Simulation summary

Calculations on BeCd3TeSe3 (R3m) with HSE06 hybrid DFT yield a computed bandgap of 1.87 eV. Calculations on HfMoZr4N6 (Pm) (+2.4% [001] uniaxial strain) with r2SCAN+rVV10 yield a computed bandgap of 0.00 eV.